Within r2SCAN+rVV10, an originally pristine wurtzite-type ZnO(10-10) surface carrying 6.0 H adatoms per nm² (cell area 1.34 nm²) (remark: from a provisional projection) is found to have a mean H-O ICOHP (added H bonded to 1 O) of -9.23 eV and a mean H-O bond order ICOBI (added H bonded to 1 O) of 0.77.

initially bare rutile TiO2(110), after adsorbing 2.6 HF per nm² (1.15 nm² cell) was studied in r2SCAN+rVV10 (remark: a rebuilt layer, which a real surface needn't reach; from a provisional projection; sensitive to the slab's thickness), where its mean H-O ICOHP (added H bonded to 1 O) equals -9.25 eV and its mean H-O bond order ICOBI (added H bonded to 1 O) equals 0.76.

Within r2SCAN+rVV10, OH-terminated amorphous SiO2 (restructured, HF uptake of 4.1 molecules nm⁻²) (cell area 1.45 nm²) (remark: a rebuilt layer, which a real surface needn't reach; from a provisional projection; one patch of a glass that a learned potential made) is found to have a mean H-O ICOHP (added H bonded to 1 O) of -9.08 eV and a mean H-O bond order ICOBI (added H bonded to 1 O) of 0.72.